Calculated properties

DD-PBE0 on HSE06 geometries predicts that the As-P pair (As<sub>Si</sub>–P<sub>Si</sub>) in alpha-quartz silica (charge +1, spin 1/2, about C1 symmetry, nucleus: O with 1 P at 1.52 Å and 1 As at 2.01 Å, 2.01 Å from the atom with the most spin) (remark: this charge is never the stable one) has an isotropic ¹⁷O hyperfine coupling a of -178 MHz, an axial ¹⁷O hyperfine coupling b (A∥ = a + 2b) of -38.0 MHz, a quadrupole coupling eQVzz/h of ¹⁷O of -6.25 MHz and a net spin on the atom (in its Voronoi cell) of 0.224 electrons.
HSE06 hybrid DFT predicts that the N-H pair (N<sub>O</sub>–H<sub>i</sub>) in monoclinic zirconia in P2<sub>1</sub>/c, monoclinic (charge +1, spin 1/2, on the O site with 3 Zr at a mean 2.09 Å, about C1 symmetry, nucleus: O with 3 Zr at 2.06 to 2.16 Å, 2.64 Å from the atom with the most spin) (remark: this charge is never the stable one) has an isotropic ¹⁷O hyperfine coupling a of -21.0 MHz, an axial ¹⁷O hyperfine coupling b (A∥ = a + 2b) of -13.9 MHz, a quadrupole coupling eQVzz/h of ¹⁷O of -1.01 MHz, a field-gradient asymmetry η of 0.84, a net spin on the atom (in its Voronoi cell) of 0.082 electrons and a net s spin on the atom (in its PAW sphere) of 0.003 electrons.
r2SCAN on HSE06 geometries gives Sb substituting for Al (Sb<sub>Al</sub>) in corundum (alumina) (charge +1, spin 1/2, about C3 symmetry, nucleus: O with 4 Al at 1.84 to 2.00 Å, 4.2 Å from the atom with the most spin, mean of 3 alike) (remark: this charge is never the stable one; in a test radical the isotropic part was over 25% off the all-electron value) an isotropic ¹⁷O hyperfine coupling a of -6.82 MHz and an axial ¹⁷O hyperfine coupling b (A∥ = a + 2b) of -1.35 MHz.
PBEsol on HSE06 geometries gives Fe at an interstitial site (Fe<sub>i</sub>) in m-hafnium oxide (charge +3, spin 3/2, about Ci symmetry, nucleus: O with 1 Fe at 1.84 Å and 3 Hf at 2.17 to 2.23 Å, 1.84 Å from the atom with the most spin, mean of 2 alike) an isotropic ¹⁷O hyperfine coupling a of -1.55 MHz, an axial ¹⁷O hyperfine coupling b (A∥ = a + 2b) of 2.41 MHz, a quadrupole coupling eQVzz/h of ¹⁷O of -3.61 MHz and a net spin on the atom (in its Voronoi cell) of 0.042 electrons.